Computed values

C14H18ClCuN4S2 (P-1)
functional: r2SCAN+rVV10
n(C 2p) per atom summed over filled states: 2.6
occupied C 2p band center relative to the valence band maximum: -6.15 eV
n(S 3p) per atom summed over filled states: 4.4
occupied S 3p band center relative to the valence band maximum: -2.90 eV
n(Cl 3p) per atom summed over filled states: 5.7
occupied Cl 3p band center relative to the valence band maximum: -2.88 eV

Ni4Zr2HfSb4 (I-42m)
functional: r²SCAN
n(Sb 5s) per atom summed over filled states: 1.5
occupied Sb 5s band center relative to the valence band maximum: -9.75 eV
n(Sb 5p) per atom summed over filled states: 3.7
occupied Sb 5p band center relative to the valence band maximum: -3.07 eV

Zr2Pd2AlBi (I-42d)
functional: r²SCAN
n(Bi 6s) per atom summed over filled states: 1.6
occupied Bi 6s band center relative to the valence band maximum: -11.56 eV
n(Bi 6p) per atom summed over filled states: 3.6
occupied Bi 6p band center relative to the valence band maximum: -3.10 eV

Zn2Co2Cr (I4/mmm)
functional: r²SCAN
n(Cr 3d) per atom summed over filled states: 5.3
DOS-weighted average of E − E_F over occupied Cr 3d states: -2.08 eV
n(Co 3d) per atom summed over filled states: 7.9
DOS-weighted average of E − E_F over occupied Co 3d states: -2.11 eV
n(Zn 3d) per atom summed over filled states: 10
DOS-weighted average of E − E_F over occupied Zn 3d states: -7.59 eV

Ta2CAs (R3m)
functional: r²SCAN
n(Ta 5d) per atom summed over filled states: 4.0
DOS-weighted average of E − E_F over occupied Ta 5d states: -4.30 eV
n(C 2p) per atom summed over filled states: 3.3
DOS-weighted average of E − E_F over occupied C 2p states: -5.52 eV
n(As 4s) per atom summed over filled states: 1.5
DOS-weighted average of E − E_F over occupied As 4s states: -12.53 eV

ZnHf2Ge (P2_1/m)
functional: r²SCAN
n(Hf 5d) per atom summed over filled states: 3.3
DOS-weighted average of E − E_F over occupied Hf 5d states: -1.96 eV
n(Zn 3d) per atom summed over filled states: 9.9
DOS-weighted average of E − E_F over occupied Zn 3d states: -7.50 eV
n(Ge 4s) per atom summed over filled states: 1.3
DOS-weighted average of E − E_F over occupied Ge 4s states: -9.33 eV

Ga8Ag2Cu (Immm)
functional: r²SCAN
n(Cu 3d) per atom summed over filled states: 9.6
DOS-weighted average of E − E_F over occupied Cu 3d states: -3.97 eV
n(Ag 4d) per atom summed over filled states: 9.7
DOS-weighted average of E − E_F over occupied Ag 4d states: -5.49 eV
n(Ga 4s) per atom summed over filled states: 1.2
DOS-weighted average of E − E_F over occupied Ga 4s states: -5.96 eV

Ta2CdRa3O9 (P-3m1)
functional: r²SCAN
n(Cd 4d) per atom summed over filled states: 10
occupied Cd 4d band center relative to the valence band maximum: -6.19 eV
n(Ta 5d) per atom summed over filled states: 2.4
occupied Ta 5d band center relative to the valence band maximum: -3.04 eV
n(O 2p) per atom summed over filled states: 5.1
occupied O 2p band center relative to the valence band maximum: -1.68 eV

Al4CoSc2Si2 (I4/mmm)
functional: r²SCAN
n(Si 3p) per atom summed over filled states: 3.2
DOS-weighted average of E − E_F over occupied Si 3p states: -3.14 eV

Ga5Rh2Y (Immm)
functional: r²SCAN
n(Y 4d) per atom summed over filled states: 1.9
DOS-weighted average of E − E_F over occupied Y 4d states: -2.53 eV
n(Rh 4d) per atom summed over filled states: 8.4
DOS-weighted average of E − E_F over occupied Rh 4d states: -2.91 eV
n(Ga 4s) per atom summed over filled states: 1.0
DOS-weighted average of E − E_F over occupied Ga 4s states: -6.88 eV

Y8ZnGe3Te4 (R-3m)
functional: r2SCAN+rVV10
n(Y 4d) per atom summed over filled states: 2.1
DOS-weighted average of E − E_F over occupied Y 4d states: -2.40 eV
n(Zn 3d) per atom summed over filled states: 9.9
DOS-weighted average of E − E_F over occupied Zn 3d states: -7.30 eV
n(Ge 4s) per atom summed over filled states: 1.4
DOS-weighted average of E − E_F over occupied Ge 4s states: -8.01 eV

Bi3Sb2 (Cm)
functional: r2SCAN+rVV10
n(Sb 5p) per atom summed over filled states: 3.3
DOS-weighted average of E − E_F over occupied Sb 5p states: -2.74 eV